Calculated properties

[r2SCAN meta-GGA] orthorhombic MoNiRu (Cmcm, #63): volume = 13.1 Å³/atom
[r2SCAN meta-GGA] orthorhombic Sc5As2S (Pnma, #62): electrons per atom (filled shells, S 3p) = 4.6, band centre from the Fermi level (filled shells, S 3p) = -5.81 eV
[r2SCAN meta-GGA] tetragonal MgHfIr4Zn2 (P4/mmm, #123): wavelength (dip in reflectance) = 650 nm, reflectance (dip in reflectance) = 47 %
[r2SCAN meta-GGA] TiPd5Al4 (P4/mmm): states at the Fermi level per eV per atom of its element (Ti 3d) = 1.28, states at the Fermi level per eV per atom of its element (Pd 4d) = 0.24, states at the Fermi level per eV per atom of its element (Al 3p) = 0.28
[r²SCAN+rVV10] monoclinic TbBiCl6 (C2, #5): hole mass (at 20° from the normal to the bc plane) = 2.1 m_e, hole mass (at 20° from c) = 4.3 m_e, hole mass (along b) = 5.6 m_e
[r2SCAN meta-GGA] tetragonal TaMoN (P4/nmm, #129): reflectance (450 nm) = 45 %, reflectance (550 nm) = 55 %, reflectance (633 nm) = 61 %, reflectance (650 nm) = 62 %
[r2SCAN meta-GGA] hexagonal PrCo(CN)6 (P63/mmc, #194): formation energy = -0.10 eV/atom
[r²SCAN+U+rVV10] trigonal TiRuCl6 (P31m, #157): electrons per atom (filled shells, Ti 3d) = 2.4, electrons per atom (filled shells, Ru 4d) = 6.8, band centre from the valence band top (filled shells, Ru 4d) = -1.91 eV, electrons per atom (filled shells, Cl 3p) = 5.3, band centre from the valence band top (filled shells, Cl 3p) = -3.67 eV